Simulation summary

DFT-r2SCAN gives TiSnPt$_{2}$S$_{7}$Te (Cm, No. 8) a density of 5.723 g/cm³, a mean distance to the nearest neighbour of 2.419 Å, a lattice constant a of 11.72 Å, a lattice constant b of 7.331 Å, a lattice constant c of 7.200 Å and a β of the conventional cell of 121.5 °.
DFT-PBEsol predicts that ordered CdS$_{0.75}$Te$_{0.25}$ (P-4m2, No. 115) has a volume of 26.8 Å³ per atom.
DFT-r2SCAN gives Na$_{2}$ZnSiSe$_{4}$ (I-42m, No. 121) a mean electron effective mass of 0.41 electron masses.
PET-OMAD-S (machine-learned potential) gives Ba$_{2}$Ge (Fm-3m, No. 225) a bulk modulus of 22 GPa.
PBEsol+D3(BJ)+SOC predicts that RbAu (Fm-3m, No. 225) (in the CsAu lattice) has a calculated smallest direct gap of 2.254 eV.
As measured, TiO2 (anatase, I41/amd) has a band gap of 3.2 eV (bulk). DD-RSH-CAM+SOC gives TiO$_{2}$ (Pmmn, No. 59) a calculated band gap of 6.16 eV.
DFT-HSE06 predicts that ordered HfTa$_{0.5}$Nb$_{0.5}$C$_{2}$ (Cmmm, No. 65) (remark: doubtful: it includes the strain energy of another functional's geometry) has a formation energy of -0.89 eV per atom.
DFT-r2SCAN predicts that BiTlF$_{6}$ (R-3, No. 148) ((10-10) in-plane biaxial strain of -1.2%) has a volume of 17.3 Å³ per atom.
DFT-PBEsol gives γ-TiCu (P4/nmm) (+1.5% biaxial strain in the (110) plane) a lowest optical phonon at the zone centre (negative if imaginary) of 168.8 cm⁻¹.
PET-OMAD-S (machine-learned potential) gives BaVAsO$_{6}$ (P312, No. 149) an elastic constant C44 of 32.39 GPa, a Poisson's ratio (Hill average) of 0.327, a longitudinal speed of sound in a polycrystal of 5.625 km/s, a transverse speed of sound in a polycrystal of 2.851 km/s and an elastic Debye temperature of 396.7 K.
DFT-HSE06 predicts that AlGeTe$_{2}$ (R-3m, No. 166) (in the InGeTe$_{2}$ lattice) has a calculated band gap of 0.00 eV.
DFT-r2SCAN predicts that VNb$_{2}$Rh$_{3}$ (P4/mmm, No. 123) has a density of 10.15 g/cm³, a mean distance to the nearest neighbour of 2.684 Å, a lattice constant a of 2.813 Å, a lattice constant c of 11.28 Å and a mean distance from the V site to its 12 nearest neighbours of 2.664 Å.